Computed values

When Sr3Sm2Si3O12 (space group Ia-3d) is calculated with r²SCAN (remark: 4f moments left out), the magnetic moment is 0.00 μB per atom.